Simulation summary

When Ti2MnFe (No. 123) is calculated with LDA, the net spin moment is 0.1 μB/atom.

We ran LDA on cobalt(II) chloride (No. 164) and found that its net spin moment is 1.0 μB/atom.

When W2MoReSe8 (No. 156) (P = 4 GPa) is calculated with GGA-PBE, the net spin moment is 0.0 μB/atom.

We ran GGA-PBE on kappa-Fe3AlC (+1.5% [001] uniaxial strain, lateral dimensions fixed) and found that its net spin moment is 0.6 μB/atom.

We ran GGA-PBE on Ba2TiTaO6 (No. 123) and found that its net spin moment is 0.0 μB/atom.

When PtNi3 (No. 10) (P = 4 GPa) is calculated with GGA-PBE, the net spin moment is 0.5 μB/atom. In experiments on Ni0.75Pt0.25 (alloy) at ambient pressure, the saturation moment per atom is 0.44 μB.

We ran LDA on FePt2Ni (No. 123) (shear strain of +1.5% between the [100] and [001] directions) and found that its net spin moment is 1.1 μB/atom.

We ran AM05 on Li2FeCoO4 (No. 10) and found that its net spin moment is 0.6 μB/atom.